crystal, system, functional, remark, ¹⁷O quadrupolar coupling constant C_Q [MHz]
a-InGaZnO4, "O atom (bonded to 2 Ga and 1 Zn; 2.86 Å from the defect) at interstitial H (charge -1; as H on metal; nearest metals In at 1.8 Å, In at 2.0 Å, Ga at 2.7 Å, Zn at 2.7 Å and Zn at 3.0 Å)", HSE06 on r2SCAN geometries, such values missed their lab check; a learned potential made the glass; usually not the lowest form at this charge; includes a lasting rearrangement of the glass, 4.43